DFT results

low-density a-InGaZnO4 (ρ = 5.24 g/cm³), O atom (bonded to 2 In and 2 Zn; 3.92 Å from the defect) at an O vacancy (charge +2; the missing O was bonded to 1 In, 2 Ga and 1 Zn; nearest metals Ga at 1.9 Å, Ga at 2.0 Å, Zn at 2.1 Å, In at 2.5 Å and Zn at 3.7 Å) by HSE06 on r2SCAN geometries (remark: such values missed their lab check; a learned potential made the glass; includes a lasting rearrangement of the glass) → C_Q(¹⁷O) -2.33 MHz